DFT results

WCoSr2O6 [P21/c] / HSE06 hybrid DFT / ε∞ 4.36 / RI 2.09 / linear birefringence 0.004 / reflectance R (hν < Eg) 0.124 / electronic contribution to the polarizability 15.8 Å³ per formula unit
AgCuIn2Te2Se2 [C2] / r2SCAN + SOC (remark: The undoped crystal's own electrons and holes change the coefficient by 10 μV/K or more up to 10¹⁸ per cm³ at 300 K, up to 10¹⁹ at 600 K and up to 10²⁰ at 900 K, and the second set's often at heavier doping and lower temperature too. Those values, of which some even have their sign reversed, hang on the gap, and on giving electrons and holes the same relaxation time. r2SCAN usually makes a gap too narrow. HSE06 gives these bands a gap of 0.65 eV) / S (undoped, third-best conducting axis, 300 K) -230 μV/K / S (undoped, third-best conducting axis, 600 K) -134 μV/K / S (undoped, third-best conducting axis, 900 K) -105 μV/K
LiGe [I41/a], holes / r2SCAN + SOC (remark: The undoped crystal's own electrons and holes change the coefficient by 10 μV/K or more up to 10²⁰ per cm³ at 300 K, up to 10²⁰ at 600 K and up to 10²⁰ at 900 K, and the second set's often at heavier doping and lower temperature too. Those values, of which some even have their sign reversed, hang on the overlap, and on giving electrons and holes the same relaxation time. r2SCAN can close a real gap. HSE06 gives these bands no gap) / max. power factor/τ (T = 300 K) 4.8 ×10¹⁰ W/(m K² s) / max. power factor/τ (T = 600 K) 19 ×10¹⁰ W/(m K² s) / max. power factor/τ (T = 900 K) 36 ×10¹⁰ W/(m K² s)
As2P [C2/m] / r2SCAN+rVV10 (remark: without LO-TO splitting) / ω_max(Γ) 394 cm⁻¹
Al2AuBa [Cmcm] / r2SCAN meta-GGA / intrinsic resistivity at 300 K 26.0 μΩ·cm
AgSbO3 [C2/m] / r2SCAN meta-GGA (remark: without LO-TO splitting) / ω_max(Γ) 653 cm⁻¹
SnTe2S6 [C2/m], hole carriers / HSE06 + SOC / S (900 K, doping 1e+18 cm⁻³) 665 μV/K / S (900 K, doping 1e+19 cm⁻³) 559 μV/K / S (900 K, doping 1e+20 cm⁻³) 362 μV/K / S (900 K, doping 1e+21 cm⁻³) 166 μV/K
LiClO4 [Pnma] / HSE06 hybrid DFT / ε∞ 2.27 / RI 1.51 / linear birefringence 0.004 / reflectance R (hν < Eg) 0.041 / electronic contribution to the polarizability 5.03 Å³ per formula unit